Simulation summary

| crystal | symmetry | system | experimental value | method | result |
|---|---|---|---|---|---|
| SmRh2B2C | No. 139 | - | - | DFT-r2SCAN | mean atomic volume 12.5 Å³ per atom |
| F/Si2Ge1/Br at an electron density of 6×10¹² cm⁻² | - | - | - | VASP (PBE, rigid bands) | Stark shift of E_g -101 meV |
| Cu3Au-type Pt3Zn | - | neutral missing Zn atom (v_{Zn}) | - | DFT-r2SCAN | total magnetic moment change ΔM upon vacancy formation 0.00 Bohr magnetons |
| Cs2Ba8Pt3Au7 | No. 38 | - | - | DFT-PBE | mean atomic volume 34.6 Å³ per atom |
| SrBe2H6 | No. 139 | - | - | DFT-r2SCAN | enthalpy of formation -0.30 eV/atom |
| LiInSiO4 | No. 62 | - | - | DFT-HSE06 | calculated band gap 5.15 eV |
| Mg4ZnCl10 | No. 166 | - | - | r²SCAN+rVV10 | mean atomic volume 21.9 Å³ per atom |
| NiS2 | C2/c | - | NiS2 (Pa-3): formation enthalpy -131.4 kJ/mol, or -0.454 eV/atom (298 K) | r²SCAN+rVV10 | enthalpy of formation -0.31 eV/atom |
| NiIn2 | No. 139 | - | - | DFT-r2SCAN | enthalpy of formation -0.19 eV/atom |
| Cs2RbYF6 | No. 225 | - | - | DFT-r2SCAN | crystal density 4.09 g/cm3; E_coh per atom 4.72 eV/atom |
| ZrOSe | No. 198 | - | - | DFT-r2SCAN | crystal density 6.19 g/cm3; energy above the convex hull of competing phases 33 meV per atom; E_coh per atom 6.30 eV/atom |
| CaGaN | No. 129 | - | CaGaN (phase not stated): density 4.268 g/cm³ (tetragonal, X-ray density) | r²SCAN+rVV10 | crystal density 4.37 g/cm3; energy above the convex hull of competing phases -9 meV per atom; E_coh per atom 4.25 eV/atom; density of states at the Fermi energy 0.14 per eV per atom |
| monoclinic SrAl2O4 | - | - | - | DFT-r2SCAN | crystal density 3.56 g/cm3; energy above the convex hull of competing phases -7 meV per atom; E_coh per atom 6.23 eV/atom |
| Li3Cu5Ge4O12 | No. 10 | - | - | DFT-r2SCAN | enthalpy of formation -1.52 eV/atom |
| WCoP | No. 62 | compare: mixture | - | DFT-PBEsol | GGA-PBEsol atomic volume 11.85 Å³ per atom; E_f (PBEsol) -0.559 eV/atom |
| Ba3CaTb8Pd4O20 | I4 | - | - | DFT-r2SCAN | crystal density 8.21 g/cm3; energy above the convex hull of competing phases 33 meV per atom |
| BaCaSbH | P4/nmm | - | - | DFT-HSE06 | calculated band gap 1.03 eV |
| Au deposited on Pd(100) at 330 K and 0.003 ML/s | - | - | - | DFT-PBE | activation energy for terrace diffusion 0.594 eV; step-edge descent barrier 0.502 eV |
| NbOs | No. 221 | - | - | DFT-PBE | crystal density 14.52 g/cm3; E_coh per atom 7.81 eV/atom; density of states at the Fermi energy 1.14 per eV per atom |
| GaSe, doped with 10^16.6 cm⁻³ N and 10^16 cm⁻³ O, grown at 900 °C with anion share 1 | - | - | - | Our DFT code (r²SCAN) | log10 p (cm^-3) 15.75; log₁₀ of the concentration of compensating charges in cm⁻³ 14; μ − μ_sat 0.343 eV |
| tetragonal CoSe | - | (001) face | - | DFT-r2SCAN | surface energy σ 0.09 J/m^2 |
| WC-type MoP | - | (0001) face | - | DFT-PBE | WF 5.33 eV |
| TlI | Fm-3m | - | TlI (Cmcm): cohesive energy 2.1 eV per atom; TlI (α, rhombic, Cmcm): density 7.07 g/cm³ (293 K) | r²SCAN+rVV10 | crystal density 6.55 g/cm3; energy above the convex hull of competing phases 20 meV per atom; E_coh per atom 2.61 eV/atom |
| Tl2PdSe2 | No. 55 | - | - | r²SCAN+rVV10 | crystal density 8.82 g/cm3; E_coh per atom 3.34 eV/atom; density of states at the Fermi energy 0.079 per eV per atom |